DFT results

Crystal	System	Functional	Remark	Segregation energy from its most stable site in bulk Ru (negative if bound) (most stable site) [eV]
Ni segregated to the (21-31) twin boundary in hexagonal close-packed Ru	1.07 solute atoms per nm²	PBEsol	the same calculation in r2SCAN missed its lab check	-0.61